Calculated properties

ordered Sn0.75Ge0.25O in P1, #1 by MACE-MPA-0 (machine-learned potential) (remark: doubtful: it includes the strain energy of another functional's geometry) → energy relative to the composition-weighted average of GeO and SnO in their Pca21 forms -5.278 meV atom⁻¹